{"compound": "MgCp2 adsorbed on GaN(0001), with OH on three in four of the top Ga atoms and H2O on the rest", "system": "coverage 0.95 per nm², intact", "method": "r2SCAN+rVV10", "remark": "partly dissociated, with a bond stretched by over 18%; the gap nearly closes, so it's sensitive to the cell and method; the slab has an unscreened polarization field; the surface is metastable, as it has a lower form; a bond of the surface opens", "Bader charge on the adsorbate (net, positive for electron loss) [e]": 0.22, "shift in the local vacuum level above the surface upon adsorption [eV]": 1.61}
{"compound": "reaction Pt(acac)2(g) + 2 BH3(g) → Pt(s) + 2 BH2OC(CH3)(CHC(CH3)(O))(g) + H2(g)", "system": "acac: acetylacetonate", "method": "RPBE//rev-vdW-DF2", "remark": "this method missed its lab check, putting depositions too far uphill", "ΔE_rxn (electronic) [eV]": -4.48, "thermodynamic driving force as ΔG of reaction at 200 °C, each gas at 1 bar [eV]": -4.32, "thermodynamic driving force as ΔG of reaction at 300 °C, each gas at 1 bar [eV]": -4.30, "thermodynamic driving force as ΔG of reaction at 400 °C, each gas at 1 bar [eV]": -4.28}
{"compound": "Ga dangling bond (back-bonds to two As and one O) near Al2O3 on In0.5Ga0.5As(001) with a cation-terminated surface", "system": "0.5 Å into the In0.5Ga0.5As from interface 1, the upper cation-terminated (001) face of In0.5Ga0.5As against Al2O3, total charge 0, reaction: among the atoms of Ga• + NH3, a step that breaks N-H and forms Ga-H and Al-O", "method": "LC-ωPBE", "remark": "one path at one site in one model; a more direct path may be much lower; an end point may not be fully relaxed; not checked against measurements", "saddle-point energy relative to the neutral dangling bond and NH3 at infinite separation [eV]": 1.40}
{"compound": "aqueous cleavage of the Si-Si bond of SiF3-SiH2CH3 (a cluster model of carbon-doped silicon) by HF", "system": "3 additional explicit water molecules, 1 M etchant, associative mechanism", "method": "ωB97M-V/SMD//B3LYP-D4", "remark": "this method missed its lab check", "in vacuo electronic energy contribution to the free energy of activation at 25 °C [kJ/mol]": 93.8, "solvation part of ΔG_act (continuum model, T = 25 °C) [kJ/mol]": -13.1, "ZPE part of the Gibbs barrier (25 °C) [kJ/mol]": -3.4, "thermal contribution to the activation enthalpy (excluding zero-point energy) at 25 °C [kJ/mol]": 0.6, "-TΔS term in the Gibbs free energy barrier at 25 °C [kJ/mol]": 49.8}
{"compound": "the reaction MoO2(acac)2* → MoO2(acac)* + acac* on Mo(110) precovered with 14.3 Al per nm²", "system": "1.75 nm² cell, acac: acetylacetonate", "method": "harmonic transition-state theory on RPBE//rev-vdW-DF2", "remark": "the barrier may be too high, as the path starts above the reactants' lowest state; a lower path, on which other bonds change too, may exist; only an estimate, as no saddle converged; may be too fast, as any rise to the separated fragments isn't counted; further bonds break past the saddle", "log10(k_1/s⁻¹), forward step, T = 200 °C": 1.1, "log10(k_1/s⁻¹), forward step, T = 300 °C": 3.4, "log10(k_1/s⁻¹), forward step, T = 400 °C": 5.0, "log10 of the fraction of gas-phase collisions with the surface that lead to reaction at 300 °C": -0.3}
{"compound": "amorphous indium gallium zinc oxide with an atomic ratio of In:Ga:Zn = 3:2:1", "system": "O atom (bonded to 2 In and 1 Ga at 1.86 to 2.20 Å), no defects, quench #5", "method": "r2SCAN", "remark": "such values missed their lab check; a learned potential made the glass", "¹⁷O QCC (C_Q) [MHz]": 4.34, "quadrupole asymmetry parameter η": 0.57}
{"compound": "α-Al2O3", "space_group": "R-3c", "system": "Ga on Al's site next to Si on Al's site, charge 0, spin 1/2, about C3 symmetry, nucleus: O with 4 Al at 1.82 to 2.02 Å, 4.17 Å from the atom with the most spin, mean of 3 alike", "method": "r2SCAN on HSE06 geometries", "remark": "this charge is never the stable one", "atomic spin population (Voronoi partitioning) [electrons]": 0.005}
{"compound": "cubic Si", "space_group": "Fd-3m", "system": "gallium on the silicon site at the undissociated 60° dislocation, Burgers vector 1/2⟨110⟩, line along ⟨110⟩, glide plane (111), core structure: glide set, with a 5/7 ring and its core atoms paired along the line, one defect per 15.4 Å of line", "method": "r2SCAN", "remark": "this method missed its lab check", "defect–dislocation binding energy at E_F = E_V + 0.21 eV, positive for attraction [eV]": 0.61, "defect–dislocation binding energy at E_F = E_V + 0.34 eV, positive for attraction [eV]": 0.61}
{"compound": "the reaction AlH3(N(CH3)3)* → AlH3* + N(CH3)3* on Ir(111) precovered with 2.5 Me-amd per nm²", "system": "1.61 nm² cell, Me-amd: N,N'-dimethylacetamidinate", "method": "optB88-vdW//rev-vdW-DF2", "remark": "the same calculation in rev-vdW-DF2 missed its lab check on clean surfaces' barriers; it may split as it lands; the barrier may be too high, as the path starts above the reactants' lowest state", "activation barrier relative to the adsorbed reactant [eV]": 1.51}
{"compound": "heavily doped ZnTe (F-43m) with 1.56% substitution of Zn by Na ([Na] = 2.8×10²⁰ cm⁻³)", "system": "periodic dopant array, charge state q = 0, cell fixed to the undoped r2SCAN+rVV10 lattice, no SOC", "method": "r2SCAN", "remark": "the same calculation in HSE06 missed its lab check", "blue shift of the absorption edge [eV]": 0.173, "hole optical effective mass [mₑ]": 0.567, "intraband plasma frequency [eV]": 0.822}
{"compound": "cubic Rh", "space_group": "Fm-3m", "system": "self-supporting film (orientation (110), thickness 2.96 nm), 22-layer slab", "method": "RPBE on rescaled r2SCAN geometries", "remark": "this method missed its lab check on elements' work functions", "Φ [eV]": 4.42}
{"compound": "amorphous indium gallium zinc oxide with an atomic ratio of In:Ga:Zn = 1:4:1", "system": "Zn atom (bonded to 4 O; 2.70 Å from the defect) at interstitial H (charge -1; as a hydroxyl; nearest metals Zn at 2.7 Å, In at 2.7 Å, In at 3.1 Å, Zn at 3.2 Å and Ga at 3.3 Å)", "method": "LAK on r2SCAN geometries", "remark": "such values missed their lab check; a learned potential made the glass; metals trap two of the electrons, and in HSE06 such forms are almost never as stable as charge +1", "⁶⁷Zn quadrupole coupling constant (C_Q) [MHz]": -22.0}